DFT results

1. Ga₂AlN₂P (Imm2), (100) surface plane, 6.8 Å film: HSE valence band maximum below the vacuum level 6.10 eV
2. Mg₂SeI₂, neutral vacant Se site (Va_Se) in a sheet, 35-atom cell: HSE12s valence band maximum below the vacuum level 4.97 eV
3. Tl₂HfSe₃ (P2₁/m), ultrathin sheet, 1 layer: HSE valence band maximum below the vacuum level 4.33 eV
4. Cd5ZnSe6 (P31m), (10-10) surface, 12.8 Å film: HSE valence band maximum below the vacuum level 6.32 eV
5. InBP₂ (R3m), (112̄0) surface plane, 7.3 Å film: GGA-PBEsol valence band maximum below the vacuum level 5.10 eV
6. BaZnSe₂ (P4₂/m), (101) surface plane, 4.3 Å film: HSE03+SOC valence band maximum below the vacuum level 5.49 eV
7. NaAuI₃ (C2/m), (010) surface plane, 8.1 Å film: WC valence band maximum below the vacuum level 6.27 eV
8. TlHCl₂ (P2₁/m), ultrathin sheet, 2 layers: DFT-LDA valence band maximum below the vacuum level 6.62 eV